First-principles data

At the harmonic phonons in HSE06 (as a correction to r2SCAN's) level, cubic Mg2Ge shows a HSE06 rms displacement of Ge along one axis at 298 K of 0.0845 Å and a Ge phonon band center from HSE06 of 150 1/cm.